Calculated properties

- SiO2 on the basal planes of 4H-SiC, Si vacancy with added 2 H (charge -2; 3.4 Å into the 4H-SiC from the interface at the Si face (0001) of 4H-SiC; nearest its centre are H at 0.8 Å, H at 0.8 Å and C at 1.9 Å) in a stack: PBEsol on HSE06 geometries (remark: atoms' shifts narrowly missed their lab check; one small model of the interface) initial-state Si 2p core-electron binding energy shift (ΔCEBE) induced by the defect on one atom lying 3.1 Å from its centre, the 3rd of 3 classes at that radius from highest to lowest value -1.30 eV, defect-induced ΔEB(Si 2p) (initial state, one atom 3.1 Å from the defect center, 2nd highest of 3 distinct values there) -1.19 eV, initial-state Si 2p binding-energy shift caused by the defect (mean over 2 atoms 3.1 Å from the defect's centre, the highest in value of 3 sorts there) -0.83 eV, defect-induced Si 2p XPS binding energy shift in the initial-state approximation, averaged over 2 atoms located 3.2 Å from the center of the defect -1.17 eV, defect-induced Si 2p core-level binding-energy shift without final-state effects, for an individual atom 3.3 Å from the defect centre -1.35 eV, defect-induced C 1s XPS binding energy shift in the initial-state approximation, averaged over 3 atoms located 3.7 Å from the center of the defect -0.76 eV
- Si4O5N2-on-silicon system with (001) substrate orientation, N vacancy (charge 0; spin moment 1 μB; 1.6 Å into the amorphous Si4O5N2 from the interface; nearest its centre are Si at 1.4 Å, Si at 1.6 Å and O at 2.2 Å) in a stack: PBEsol on HSE06 geometries (remark: atoms' shifts narrowly missed their lab check; one small model of the interface; the carrier is trapped on other atoms nearby) defect-induced Si 2p core-level binding-energy shift without final-state effects, for an individual atom 3.1 Å from the defect centre 0.11 eV, defect-induced N 1s core-level binding-energy shift without final-state effects, for an individual atom 3.1 Å from the defect centre -0.21 eV, defect-induced Si 2p core-level binding-energy shift without final-state effects, for an individual atom 3.6 Å from the defect centre 0.19 eV